Computed values

clean RuAl(110) surface, ordered monolayer of the carboxylic acid C11H5F17O2 (R-COOH → RCOO* + ½ H2, R = 1H,1H,2H,2H-perfluorodecyl)
functional: BEEF-vdW on rev-vdW-DF2 geometries
remark: not checked against measurements; r2SCAN+rVV10's magnetism here may be an artefact; a small difference, which magnifies errors
incremental reaction energy per added molecule (2.28 → 2.66 nm⁻², negative if exothermic): -2.4 eV
incremental reaction energy per added molecule (2.66 → 3.19 nm⁻², negative if exothermic): -1.9 eV

clean AlN(10$\bar{1}$0) surface, ordered monolayer of the phosphonic acid C6H2F5O3P (R-PO(OH)2 → RPO3H* + H*, R = pentafluorophenyl, H* on a surface anion)
functional: optB88-vdW on rev-vdW-DF2 geometries
remark: not checked against measurements; a small difference, which magnifies errors; at one density or more, protons moved, so the layer isn't quite the equation's product
incremental reaction energy per added molecule (2.59 → 3.24 nm⁻², negative if exothermic): -8.4 eV

bare tetragonal SrTiO3(001), SrO-ended, ordered monolayer of the phosphonic acid C4H11O3P (R-PO(OH)2 → RPO3H* + H*, R = butyl, H* on a surface anion)
functional: rev-vdW-DF2
remark: not checked against measurements; a small difference, which magnifies errors; at one density or more, protons moved, so the layer isn't quite the equation's product; at one density or more, includes a rearrangement of the surface
incremental reaction energy per added molecule (2.20 → 3.30 nm⁻², negative if exothermic): -2.1 eV

bare GaN(10-10), ordered monolayer of the sulfonic acid C8H18O3S (R-SO3H → RSO3* + H*, R = octyl, H* on a surface anion)
functional: r2SCAN+rVV10 on rev-vdW-DF2 geometries
remark: not checked against measurements; a small difference, which magnifies errors
incremental reaction energy per added molecule (2.43 → 3.04 nm⁻², negative if exothermic): -5.0 eV
incremental reaction energy per added molecule (3.04 → 4.06 nm⁻², negative if exothermic): -3.3 eV